the RPA on parting layers (on PBEsol's orbitals, with r2SCAN+D4's spacing and relaxation) run on zinc metaarsenite in P2₁/c, monoclinic finished: exfoliation energy by the RPA = 14.7 meV/Å²
the RPA on parting layers (on PBEsol's orbitals, with r2SCAN+U+rVV10's spacing and relaxation) run on ilmenite-type TiSnO₃ finished: exfoliation energy by the RPA = 11.9 meV/Å²
the RPA on parting layers (on PBEsol's orbitals, with r2SCAN+D4's spacing and relaxation) run on BiScTe3 in R3m finished: exfoliation energy by the RPA = 20.0 meV/Å²
the RPA on parting layers (on PBEsol's orbitals, with r2SCAN+rVV10's spacing and relaxation) run on Ag₂SnCl₆ in R3̄, rhombohedral finished: exfoliation energy by the RPA = 11.3 meV/Å²
the RPA on parting layers (on PBEsol's orbitals, with r2SCAN+rVV10's spacing and relaxation) run on GaTeBr in Pnnm, orthorhombic finished: exfoliation energy by the RPA = 12.5 meV/Å²
the RPA on parting layers (on PBEsol's orbitals, with r2SCAN+rVV10's spacing and relaxation) run on HfP₂O₆F₂ in P3̄m1, trigonal finished: exfoliation energy by the RPA = 9.1 meV/Å²
the RPA on parting layers (on PBEsol's orbitals, with r2SCAN+D4's spacing and relaxation) run on α-TiNBr in Pmmn finished: exfoliation energy by the RPA = 13.5 meV/Å²
the RPA on parting layers (on PBEsol's orbitals, with r2SCAN+U+rVV10's spacing and relaxation) run on PdSn₃O₈ in R3̄m, rhombohedral finished: exfoliation energy by the RPA = 20.8 meV/Å²
the RPA on parting layers (on PBEsol's orbitals, with r2SCAN+D4's spacing and relaxation) run on hexagonal GeSb2Te4 in R-3m finished: exfoliation energy by the RPA = 17.8 meV/Å²
the RPA on parting layers (on PBEsol's orbitals, with r2SCAN+D4's spacing and relaxation) run on AgP₃Se₆ in C2, monoclinic finished: exfoliation energy by the RPA = 16.5 meV/Å²
the RPA on parting layers (on PBEsol's orbitals, with r2SCAN+D4's spacing and relaxation) run on zirconium nitride bromide in R3̄m, rhombohedral finished: exfoliation energy by the RPA = 12.8 meV/Å²
the RPA on parting layers (on PBEsol's orbitals, with r2SCAN+rVV10's spacing and relaxation) run on InSbSe in P2₁/m, monoclinic finished: exfoliation energy by the RPA = 23.9 meV/Å²
the RPA on parting layers (on PBEsol's orbitals, with r2SCAN+D4's spacing and relaxation) run on Hg2SiO4 in Fddd finished: exfoliation energy by the RPA = 45.0 meV/Å²
the RPA on parting layers (on PBEsol's orbitals, with r2SCAN+rVV10's spacing and relaxation) run on Sb2TeSe2 in R3m finished: exfoliation energy by the RPA = 21.3 meV/Å²
the RPA on parting layers (on PBEsol's orbitals, with r2SCAN+rVV10's spacing and relaxation) run on NaCHN₄·H₂O in Pmma, orthorhombic finished: exfoliation energy by the RPA = 44.7 meV/Å²